First-principles data

Crystal & Case & Functional & Remark & Result \\
\hline
amorphous InGaZnO$_{4}$ quenched at 3 K/ps & In atom (bonded to 5 O at 2.05 to 2.30 Å), melt-quench model no. 8, without defects & HSE06 on r2SCAN geometries & such values missed their lab check, which had only other elements; a learned potential made the glass; the sign means little, as η is near 1 & C_Q (e²qQ/h) of ¹¹⁵In -320 MHz \\
amorphous In2O3 & In atom (bonded to 6 O at 2.05 to 2.31 Å), defect-free, quenched sample 4 & r2SCAN with semicore states & such values missed their lab check, which had only other elements; a learned potential made the glass & C_Q (e²qQ/h) of ¹¹⁵In -168 MHz \\
amorphous InGaZnO_x (In/Ga/Zn molar ratio 3/1/2) & In atom (bonded to 5 O; 3.58 Å from the defect) at an O vacancy holding one H (charge -1; as H on metal; the missing O was bonded to 2 In, 1 Ga and 1 Zn; nearest metals Zn at 1.9 Å, Ga at 2.0 Å, In at 2.1 Å, In at 2.4 Å and Ga at 3.4 Å) & HSE06 on r2SCAN geometries & such values missed their lab check, which had only other elements; a learned potential made the glass; it may ionize in a larger cell; metals trap two of the electrons, and in HSE06 such forms are almost never as stable as charge +1 & C_Q (e²qQ/h) of ¹¹⁵In -185 MHz \\
amorphous InGaZnO_x (In/Ga/Zn molar ratio 1/3/2) & In atom (bonded to 5 O; 2.66 Å from the defect) at an O vacancy (charge +2; the missing O was bonded to 2 In, 1 Ga and 1 Zn; nearest metals Ga at 2.1 Å, In at 2.3 Å, Zn at 2.5 Å, In at 2.7 Å and Ga at 3.6 Å) & r2SCAN & such values missed their lab check, which had only other elements; a learned potential made the glass; includes a lasting rearrangement of the glass & C_Q (e²qQ/h) of ¹¹⁵In 428 MHz; asymmetry parameter of the nuclear quadrupole interaction 0.77 \\
amorphous In-Zn oxide (In:Zn = 2:1) & In atom (bonded to 5 O at 2.12 to 2.21 Å), defect-free, quenched sample 2 & LAK on r2SCAN geometries & such values missed their lab check, which had only other elements; a learned potential made the glass & C_Q (e²qQ/h) of ¹¹⁵In 263 MHz \\
amorphous InGaZnO_x (In/Ga/Zn molar ratio 2/1/1) & In atom (with a share of the trapped electrons; neighbours O at 2.06, 2.08 and 2.18 Å; nearest metal In at 2.81 Å; 1.26 Å from the defect) at an O vacancy (charge 0; the missing O was bonded to 2 In and 2 Zn; nearest metals In at 1.3 Å, In at 1.8 Å, Zn at 2.3 Å, Zn at 2.7 Å and Ga at 3.5 Å) & HSE06 on r2SCAN geometries & such values missed their lab check, which had only other elements; a learned potential made the glass; includes a lasting rearrangement of the glass; the sign means little, as η is near 1 & C_Q (e²qQ/h) of ¹¹⁵In 269 MHz; asymmetry parameter of the nuclear quadrupole interaction 0.96 \\
amorphous InGaZnO_x (In/Ga/Zn molar ratio 4/2/3) & In atom (bonded to 6 O at 2.08 to 2.26 Å), melt-quench model no. 4, without defects & LAK on r2SCAN geometries & such values missed their lab check, which had only other elements; a learned potential made the glass & C_Q (e²qQ/h) of ¹¹⁵In -153 MHz \\
amorphous In-Zn oxide (In:Zn = 1:1) & In atom (bonded to 5 O; 2.59 Å from the defect) at interstitial H (charge -1; as a hydroxyl; nearest metals Zn at 2.4 Å, Zn at 2.5 Å, In at 2.5 Å, In at 2.6 Å and In at 2.7 Å) & r2SCAN & such values missed their lab check, which had only other elements; a learned potential made the glass; it may ionize in a larger cell; metals trap two of the electrons, and in HSE06 such forms are almost never as stable as charge +1; includes a lasting rearrangement of the glass & C_Q (e²qQ/h) of ¹¹⁵In -133 MHz; asymmetry parameter of the nuclear quadrupole interaction 0.89 \\